Simulation summary

Q: What does rev-vdW-DF2 give for MeCHO adsorbed on Ru(0001), with a full layer of H in fcc hollows (coverage 0.99 per nm², reacted: C2H5O (with H from the surface, on Ru)) (remark: not checked against measurements; other products may be lower)?
A: The E$_{ads}$ for reactive adsorption from the gas phase (negative if exothermic) is -0.91 eV.

Task: estimate the vdW-DF2 result for HCOOH on p(2×1)-O/W(110), 0.5 ML O in threefold hollows (coverage 0.88 per nm², reacted: split into CH2O (on W) and O (on W), 1 C-O bond opened) (remark: not checked against measurements; other products may be lower).
Answer: E$_{ads}$ for reactive adsorption from the gas phase (negative if exothermic) -1.47 eV

Task: estimate the RPBE-D3//r2SCAN+rVV10 result for F2 adsorbed on Si(100)-(2×1), with one F on each dimer atom (coverage 0.85 per nm², reacted: split into 2 × F (on Si), 1 F-F bond opened) (remark: not checked against measurements; other products may be lower).
Answer: E$_{ads}$ for reactive adsorption from the gas phase (negative if exothermic) -7.62 eV

Task: estimate the r2SCAN+rVV10 result for AlMe2Cl adsorbed on Pt(111), with a quarter layer of O in fcc hollows (2×2) (coverage 0.94 per nm², reacted: split into AlCH3Cl (on O and Pt) and CH3 (on O), 1 Al-C bond opened) (remark: not checked against measurements; counts from the monomer, though the vapour can be largely dimers; other products may be lower).
Answer: E$_{ads}$ for reactive adsorption from the gas phase (negative if exothermic) -3.55 eV

Q: What does ωB97M-V//r2SCAN+rVV10 give for HCHO adsorbed on α-quartz SiO2(0001) with 9.7 geminal silanols per nm² (coverage 0.70 per nm², reacted: CH3O2 (with OH from the surface, on Si)) (remark: the same calculation in r2SCAN+rVV10 missed its lab check; other products may be lower)?
A: The E$_{ads}$ for reactive adsorption from the gas phase (negative if exothermic) is -0.74 eV.

Q: What does r2SCAN+rVV10 give for HF on hydroxylated m-HfO$_{2}$($\bar{1}$11) (2.3 terminal OH, 2.3 bridging OH, 2.3 H$_{2}$O per nm²) (coverage 0.76 per nm², reacted: split into F (on Hf) and H (on O), 1 F-H bond opened) (remark: not checked against measurements; other products may be lower)?
A: The E$_{ads}$ for reactive adsorption from the gas phase (negative if exothermic) is -1.79 eV.

Task: estimate the rev-vdW-DF2 result for NF3 adsorbed on bare NiSi(010), in the setting Pnma, whose b is the shortest axis (coverage 0.89 per nm², reacted: split into N (on Ni and Si) and 3 × F (on Si), 3 F-N bonds opened) (remark: not checked against measurements; the thin slab distorts; the surface is metastable, as it has a lower form; other products may be lower).
Answer: E$_{ads}$ for reactive adsorption from the gas phase (negative if exothermic) -11.41 eV

Q: What does rev-vdW-DF2//r2SCAN+rVV10 give for NH3 adsorbed on hydroxylated α-Al2O3(0001), with 5.1 terminal OH and 5.1 bridging OH per nm² (coverage 0.73 per nm², reacted: NH4 (with H from the surface, unbound)) (remark: not checked against measurements; other products may be lower)?
A: The E$_{ads}$ for reactive adsorption from the gas phase (negative if exothermic) is -1.79 eV.

Q: What does RPBE-D3//r2SCAN+rVV10 give for AlMe2Cl adsorbed on bare monoclinic WO3(001) (coverage 0.92 per nm², reacted: split into AlCH3Cl (on O and W) and CH3 (on O), 1 Al-C bond opened) (remark: not checked against measurements; electrons probably enter the slab's conduction band, so it's sensitive to the cell and method; counts from the monomer, though the vapour can be largely dimers; other products may be lower)?
A: The E$_{ads}$ for reactive adsorption from the gas phase (negative if exothermic) is -1.56 eV.

Q: What does rev-vdW-DF2//r2SCAN+rVV10 give for Sn(NMe2)4 adsorbed on bare InP(110) (coverage 0.68 per nm², reacted: split into SnC6H18N3 (on In) and C2H6N (on P), 1 Sn-N bond opened) (remark: the same calculation in r2SCAN+rVV10 missed its lab check; other products may be lower)?
A: The E$_{ads}$ for reactive adsorption from the gas phase (negative if exothermic) is -2.34 eV.

Q: What does RPBE-D3//r2SCAN+rVV10 give for ZnMe2 adsorbed on hydroxylated β-Ga2O3(010), with 5.8 terminal OH and 5.8 bridging OH per nm² (coverage 0.73 per nm², reacted: split into ZnCH3 (on O) and CH3 (on Ga), 1 Zn-C bond opened) (remark: not checked against measurements; other products may be lower)?
A: The E$_{ads}$ for reactive adsorption from the gas phase (negative if exothermic) is -1.09 eV.

Task: estimate the HSE06-D3//r2SCAN+rVV10 result for BCl$_{3}$ adsorbed on bare bixbyite-structured Y$_{2}$O$_{3}$(111) (coverage 0.52 per nm², reacted: split into BCl2 (on O) and Cl (on Y), 1 B-Cl bond opened) (remark: not checked against measurements; other products may be lower).
Answer: E$_{ads}$ for reactive adsorption from the gas phase (negative if exothermic) -4.46 eV

Task: estimate the r2SCAN+rVV10 result for SiBr4 adsorbed on Ir(111), with a quarter layer of O in fcc hollows (2×2) (coverage 0.98 per nm², reacted: split into SiBr2 (on Ir and O) and 2 × Br (on Ir), 2 Br-Si bonds opened) (remark: not checked against measurements; other products may be lower).
Answer: E$_{ads}$ for reactive adsorption from the gas phase (negative if exothermic) -3.26 eV

Q: What does vdW-DF2 give for O$_{2}$ adsorbed on clean cubic TaN(100) (distorted) (coverage 0.65 per nm², reacted: split into 2 × O (on Ta), 1 O-O bond opened) (remark: the same calculation in r2SCAN+rVV10 missed its lab check; the thin slab distorts; the surface is metastable, as it has a lower form; other products may be lower)?
A: The E$_{ads}$ for reactive adsorption from the gas phase (negative if exothermic) is -8.85 eV.

Task: estimate the rev-vdW-DF2//r2SCAN+rVV10 result for SiCl4 adsorbed on bare anatase TiO2(001) (coverage 0.78 per nm², reacted: split into SiCl3 (on O and Ti) and Cl (on Ti), 1 Si-Cl bond opened) (remark: not checked against measurements; the real surface's reconstruction is left out; other products may be lower).
Answer: E$_{ads}$ for reactive adsorption from the gas phase (negative if exothermic) -2.38 eV

Task: estimate the rev-vdW-DF2//r2SCAN+rVV10 result for InCl3 adsorbed on Si0.5Ge0.5(100)-(2×1), with one H on each dimer atom (coverage 0.82 per nm², reacted: its In on 1 Ge, 1 of its Cl on 1 Si, inserted into a surface bond, and in the surface 1 Ge-Si bond opened) (remark: not checked against measurements; one random arrangement of the alloy; counts from the monomer, though the vapour can be largely dimers; other products may be lower).
Answer: E$_{ads}$ for reactive adsorption from the gas phase (negative if exothermic) -1.07 eV

Task: estimate the r2SCAN+rVV10 result for atomic H adsorbed on Ge(111), with one Cl on each top Ge atom (coverage 0.80 per nm², reacted: HCl (with Cl from the surface, unbound)) (remark: not checked against measurements; other products may be lower).
Answer: E$_{ads}$ for reactive adsorption from the gas phase (negative if exothermic) -1.22 eV

Task: estimate the rev-vdW-DF2//r2SCAN+rVV10 result for SiH(NMe2)3 adsorbed on bare Cu2O(111) (coverage 0.81 per nm², reacted: split into SiC6H18N3 (on Cu and O) and OH (with O from the surface, unbound), 1 Si-H bond opened) (remark: not checked against measurements; other products may be lower).
Answer: E$_{ads}$ for reactive adsorption from the gas phase (negative if exothermic) -2.54 eV

Q: What does RPBE-D3//r2SCAN+rVV10 give for O$_{2}$ on an a-Si$_{3}$N$_{4}$ slab with 4.3 NH$_{2}$ and 4.3 NH per nm² (coverage 0.86 per nm², reacted: split into O (on N) and O (on Si), 1 O-O bond opened) (remark: not checked against measurements; one small patch, and a learned potential made the glass; the surface is metastable, as it has a lower form; other products may be lower)?
A: The E$_{ads}$ for reactive adsorption from the gas phase (negative if exothermic) is -0.20 eV.

Q: What does ωB97M-V//r2SCAN+rVV10 give for HBr on an initially clean, non-crystalline InGaZnO$_{4}$ surface (coverage 0.86 per nm², reacted: split into Br (on Zn) and H (on O), 1 Br-H bond opened) (remark: not checked against measurements; one small patch, and a learned potential made the glass)?
A: The E$_{ads}$ for reactive adsorption from the gas phase (negative if exothermic) is -2.86 eV.

Q: What does r2SCAN+rVV10 give for SiCl4 adsorbed on bare ZrN(100) (coverage 0.73 per nm², reacted: split into SiCl3 (on Zr) and Cl (on Zr), 1 Si-Cl bond opened) (remark: this method missed its lab check; other products may be lower)?
A: The E$_{ads}$ for reactive adsorption from the gas phase (negative if exothermic) is -4.09 eV.

Task: estimate the rev-vdW-DF2 result for SiH2Cl2 adsorbed on bare C54-TiSi2(001) (coverage 0.64 per nm², reacted: split into SiH2 (on Si and Ti) and 2 × Cl (on Ti), 2 Si-Cl bonds opened) (remark: not checked against measurements; the thin slab distorts; the surface is metastable, as it has a lower form; other products may be lower).
Answer: E$_{ads}$ for reactive adsorption from the gas phase (negative if exothermic) -3.21 eV

Q: What does r2SCAN+rVV10 give for GaMe3 adsorbed on bare Al(111) (coverage 0.91 per nm², reacted: split into GaC2H6 (on Al) and CH3 (on Al), 1 Ga-C bond opened) (remark: this method missed its lab check; other products may be lower)?
A: The E$_{ads}$ for reactive adsorption from the gas phase (negative if exothermic) is -0.66 eV.

Task: estimate the vdW-DF2 result for OH adsorbed on bare Ta(110) (coverage 0.81 per nm², reacted: split into O (on Ta) and H (on Ta), 1 O-H bond opened) (remark: the same calculation in r2SCAN+rVV10 missed its lab check; other products may be lower).
Answer: E$_{ads}$ for reactive adsorption from the gas phase (negative if exothermic) -6.25 eV

Q: What does r2SCAN+rVV10 give for adsorbed SiF$_{4}$ on bare Mo(110) (coverage 0.89 per nm², reacted: split into SiF3 (on Mo) and F (on Mo), 1 Si-F bond opened) (remark: this method missed its lab check; other products may be lower)?
A: The E$_{ads}$ for reactive adsorption from the gas phase (negative if exothermic) is -1.42 eV.

Q: What does vdW-DF2 give for N,N-dimethylsilylamine adsorbed on clean Rh(111) (coverage 1.01 per nm², reacted: split into SiC2H6N (on Rh) and 3 × H (on Rh), 3 Si-H bonds opened) (remark: the same calculation in r2SCAN+rVV10 missed its lab check)?
A: The E$_{ads}$ for reactive adsorption from the gas phase (negative if exothermic) is -2.40 eV.

Task: estimate the vdW-DF2 result for BuSH adsorbed on bare Co(0001) (coverage 1.19 per nm², reacted: split into C4H9S (on Co) and H (on Co), 1 S-H bond opened) (remark: the same calculation in r2SCAN+rVV10 missed its lab check; other products may be lower).
Answer: E$_{ads}$ for reactive adsorption from the gas phase (negative if exothermic) -1.48 eV

Q: What does RPBE-D3//r2SCAN+rVV10 give for adsorbed ClF$_{3}$ on hydroxylated hexagonal-phase La$_{2}$O$_{3}$(0001) with a hydroxyl density of 10.0 OH nm⁻² (coverage 0.83 per nm², reacted: split into F2Cl (on La) and F (on La), 1 Cl-F bond opened) (remark: not checked against measurements; one of several forms of this termination; the surface is metastable, as it has a lower form; other products may be lower)?
A: The E$_{ads}$ for reactive adsorption from the gas phase (negative if exothermic) is -4.31 eV.

Q: What does r2SCAN+rVV10 give for SiH$_{4}$ adsorbate on the W-terminated face of bare WC(0001) (coverage 1.14 per nm², reacted: split into SiH3 (on W) and H (on W), 1 Si-H bond opened) (remark: this method missed its lab check; other products may be lower)?
A: The E$_{ads}$ for reactive adsorption from the gas phase (negative if exothermic) is -3.71 eV.

Q: What does r2SCAN+rVV10 give for HCl on hydroxylated m-ZrO$_{2}$($\bar{1}$11) (2.3 terminal OH, 2.3 bridging OH, 2.3 H$_{2}$O per nm²) (coverage 0.75 per nm², reacted: split into Cl (on Zr) and H (on O), 1 Cl-H bond opened) (remark: not checked against measurements; other products may be lower)?
A: The E$_{ads}$ for reactive adsorption from the gas phase (negative if exothermic) is -1.74 eV.

Task: estimate the r2SCAN+rVV10 result for adsorption system of AlCl₃ on hydroxylated In₂O₃(111) (bixbyite), 3.4 bridging OH nm^-2 (coverage 0.56 per nm², reacted: split into AlCl2 (on O) and Cl (on In), 1 Al-Cl bond opened) (remark: not checked against measurements; counts from the monomer, though the vapour can be largely dimers; other products may be lower).
Answer: E$_{ads}$ for reactive adsorption from the gas phase (negative if exothermic) -3.80 eV

Q: What does r2SCAN+rVV10 give for InMe3 adsorbed on bare rutile SnO2(110) (coverage 0.78 per nm², reacted: split into InC2H6 (on O) and CH3 (on O), 1 In-C bond opened) (remark: not checked against measurements; electrons probably enter the slab's conduction band, so it's sensitive to the cell and method; depends on the slab's thickness)?
A: The E$_{ads}$ for reactive adsorption from the gas phase (negative if exothermic) is -3.22 eV.